## monoclinic InGaAl₄N₆ (space group Cm, monoclinic)
MACE-MPA-0 (machine-learned potential) results
formation energy per atom: -1.0 eV atom⁻¹

## Ag3CrO3 (space group P42/mnm)
PBE+U results
formation energy per atom: -0.8 eV atom⁻¹

## rhombohedral NaLiTaNbO₆ (space group R3, rhombohedral)
revTPSS results
remark: doubtful: it includes the strain energy of another functional's geometry
formation energy per atom: -2.5 eV atom⁻¹

## hexagonal Zr₄AlCd (space group P6̄m2, hexagonal)
PBE results
remark: doubtful: it includes the strain energy of another functional's geometry
formation energy per atom: -0.2 eV atom⁻¹

## tetragonal CrNbC₂ (space group P4/mmm, tetragonal)
PBEsol results
formation energy per atom: -0.2 eV atom⁻¹

## orthorhombic CuAl₃ (space group Cmmm, orthorhombic)
PBE results
formation energy per atom: -0.1 eV atom⁻¹

## hexagonal ReC₂ (space group P6₃/mmc, hexagonal)
PBEsol results
remark: doubtful: it includes the strain energy of another functional's geometry
formation energy per atom: 1.3 eV atom⁻¹

## rhombohedral GePb₅C₂ (space group R3m, rhombohedral)
PBE results
remark: doubtful: it includes the strain energy of another functional's geometry
formation energy per atom: 0.8 eV atom⁻¹